FePd in P2_1/m by r²SCAN -> mean atomic volume 13.8 Å3/atom
KBi2 in C2/m by r²SCAN+rVV10 -> mean atomic volume 38.2 Å3/atom
Ge2Bi5 in P3 by r²SCAN+rVV10 -> mean atomic volume 32.8 Å3/atom
Co2PdPtGe2 in P4mm by r²SCAN -> mean atomic volume 13.7 Å3/atom